MnNbO3 (P-1); r2SCAN+U shifted to the HSE06 gap; calculated energy difference ΔE (absorption onset minus band gap): 0.16 eV; direct-transition absorption onset at α = 10 × 10⁴ cm⁻¹: 2.10 eV; α_dir(589 nm): 10 per μm; maximum theoretical PV efficiency for a 0.5-micrometer-thick absorber (direct absorption only): 23.1 %
BaAl2Te4 (I4/m); r2SCAN+rVV10 shifted to the HSE06 gap; calculated energy difference ΔE (absorption onset minus band gap): 0.56 eV; direct-transition absorption onset at α = 10 × 10⁴ cm⁻¹: 3.13 eV; α_dir(589 nm): 0.00 per μm; maximum theoretical PV efficiency for a 0.5-micrometer-thick absorber (direct absorption only): 4.5 %
Tl2NiI2Cl2 (Fmmm); r2SCAN+U+rVV10 shifted to the HSE06 gap; calculated energy difference ΔE (absorption onset minus band gap): 0.54 eV; direct-transition absorption onset at α = 10 × 10⁴ cm⁻¹: 2.92 eV; α_dir(589 nm): 0.54 per μm; maximum theoretical PV efficiency for a 0.5-micrometer-thick absorber (direct absorption only): 14.9 %
HfTiCo2Sb2 (Pm); r2SCAN shifted to the HSE06 gap; calculated energy difference ΔE (absorption onset minus band gap): 0.57 eV; direct-transition absorption onset at α = 10 × 10⁴ cm⁻¹: 2.15 eV; α_dir(589 nm): 4.0 per μm; maximum theoretical PV efficiency for a 0.5-micrometer-thick absorber (direct absorption only): 17.4 %
LiMn(PO4)(OH) (P-1); r2SCAN+U shifted to the HSE06 gap; calculated energy difference ΔE (absorption onset minus band gap): 0.52 eV; direct-transition absorption onset at α = 10 × 10⁴ cm⁻¹: 3.90 eV; α_dir(589 nm): 0.00 per μm; maximum theoretical PV efficiency for a 0.5-micrometer-thick absorber (direct absorption only): 4.2 %
Sr7SnN6 (Pbcn); r2SCAN shifted to the HSE06 gap; calculated energy difference ΔE (absorption onset minus band gap): 0.30 eV; direct-transition absorption onset at α = 10 × 10⁴ cm⁻¹: 3.19 eV; α_dir(589 nm): 0.55 per μm; maximum theoretical PV efficiency for a 0.5-micrometer-thick absorber (direct absorption only): 17.1 %
SrAcVO4 (I4mm); r2SCAN+U shifted to the HSE06 gap; calculated energy difference ΔE (absorption onset minus band gap): 1.65 eV; direct-transition absorption onset at α = 10 × 10⁴ cm⁻¹: 4.61 eV; α_dir(589 nm): 0.00 per μm; maximum theoretical PV efficiency for a 0.5-micrometer-thick absorber (direct absorption only): 1.4 %
MgScAlS4 (Imma); r2SCAN shifted to the HSE06 gap; calculated energy difference ΔE (absorption onset minus band gap): 0.75 eV; direct-transition absorption onset at α = 10 × 10⁴ cm⁻¹: 3.68 eV; α_dir(589 nm): 0.098 per μm; maximum theoretical PV efficiency for a 0.5-micrometer-thick absorber (direct absorption only): 10.1 %
FeSb4 (C2221); r2SCAN shifted to the HSE06 gap; calculated energy difference ΔE (absorption onset minus band gap): 0.13 eV; direct-transition absorption onset at α = 10 × 10⁴ cm⁻¹: 1.16 eV; α_dir(589 nm): 55 per μm; maximum theoretical PV efficiency for a 0.5-micrometer-thick absorber (direct absorption only): 25.5 %
AgSe2O5 (Pbcn); r2SCAN shifted to the HSE06 gap; calculated energy difference ΔE (absorption onset minus band gap): 0.07 eV; direct-transition absorption onset at α = 10 × 10⁴ cm⁻¹: 1.75 eV; α_dir(589 nm): 24 per μm; maximum theoretical PV efficiency for a 0.5-micrometer-thick absorber (direct absorption only): 28.7 %
Rb2Ni2PdS4 (Fmmm); r2SCAN shifted to the HSE06 gap; calculated energy difference ΔE (absorption onset minus band gap): 0.31 eV; direct-transition absorption onset at α = 10 × 10⁴ cm⁻¹: 2.78 eV; α_dir(589 nm): 0.00 per μm; maximum theoretical PV efficiency for a 0.5-micrometer-thick absorber (direct absorption only): 11.2 %
RbPuBr5 (C2/c); r2SCAN+rVV10 shifted to the HSE06 gap; calculated energy difference ΔE (absorption onset minus band gap): 0.08 eV; direct-transition absorption onset at α = 10 × 10⁴ cm⁻¹: 2.80 eV; α_dir(589 nm): 6.0 per μm; maximum theoretical PV efficiency for a 0.5-micrometer-thick absorber (direct absorption only): 21.0 %